Calculated properties

Ta4Nb4NiBeSi2 (P4/nbm) | r²SCAN | formation energy: -0.5 eV/atom
Sn3MoTe3O2F16 (C2) | r2SCAN+rVV10 | magnetic moment: 0.0 Bohr magnetons per atom
Cs2NaGaAs2 (Ibam) | HSE06+D3 | calculated E_gap: 2.0 eV
RbAgZrSeS2 (Cmcm) | r²SCAN | formation energy: -1.3 eV/atom
Tl₂(CN₂)₃ (R3̄c) | HSE06 | formation energy: 0.5 eV/atom
BiMo₂O₇F (P1̄) | r2SCAN+rVV10 | shear modulus: 37 GPa | Young's modulus E: 90 GPa
La₂MgSi₂ (P4/mbm) | r²SCAN | calculated E_gap: 0.0 eV
Tl₈Al₄Si₂Te₃Se₁₁ (P1) | r2SCAN+rVV10 | density: 6.45 g/cm³ | energy relative to competing phases: 3 meV/atom | energy of cohesion: 3.55 eV/atom
Na₄Al₃Ge₃O₁₂(OH) sodalite (R3c) | r²SCAN | formation energy: -2.3 eV/atom
ZrBi₃ (I4/mcm) | r2SCAN+D4 (remark: the magnetic order is undecided) | max. atomic moment: 0.23 Bohr magnetons | μ_0M: 0.03 T | magnitude of the spin polarization at the Fermi level: 5 % | energy gain of the FM state over the most stable alternative spin configuration: 1 meV per magnetic atom
ordered In₀.₂₅Ga₀.₇₅Te (011̄3) surface (P3m1) | r2SCAN+rVV10 (remark: may be polar) | surface formation energy: 0.6 J/m2
Tm₁₃Te₂₀ (P2/m) | r²SCAN | formation energy: -1.6 eV/atom